Simulation summary

Task: estimate the r²SCAN with the gap of HSE06, with independent particles result for NiTaO4 (I41md).
Answer: film's extinction coefficient k at 193 nm 1.47 and film's refractive index n at 193 nm 2.33

Task: estimate the ensemble Monte Carlo (on r²SCAN's valleys corrected by HSE06) result for chalcopyrite BeSnAs2 (remark: with couplings borrowed from higher states).
Answer: fall of the electrons' velocity between the field of its maximum and twice that field 8 %, maximum drift velocity of electrons 0.86 10⁷ cm/s, field at which electrons reach 90% of their maximum velocity 26 kV/cm, electron mobility along the field by Monte Carlo 530 cm²/(V s), mean energy of electrons at 100 kV/cm 0.237 eV and mean velocity of electrons over their first 50 nm at 100 kV/cm 1.08 10⁷ cm/s